monoclinic ZrO2 in P21/c, Ge on Zr's site next to Si on Zr's site, charge +1, spin 1/2, about C1 symmetry, nucleus: Zr with 7 O at 2.00 to 2.44 Å, 2.12 Å from the atom with the most spin; r²SCAN on HSE06 geometries; C$_Q$(⁹¹Zr) 40.8 MHz; net spin within the atom's Voronoi cell -0.014 electrons